With HSE, we obtain for the As vacancy in B3 AlAs a zero-phonon line (ZPL) for hole capture at q = 0 of 1.45 eV, a lattice relaxation energy for hole capture by the 0 charge state of 0.42 eV, an average phonon energy ⟨ħω⟩ for hole trapping at a defect of charge 0 of 26 meV, a Huang–Rhys factor (lower bound) for hole capture in the 0 charge state of 15.9, a classical hole capture barrier from the configuration coordinate diagram (initial charge 0) of 0.64 eV and an Eem (radiative h⁺ capture, initial charge 0) of 1.03 eV.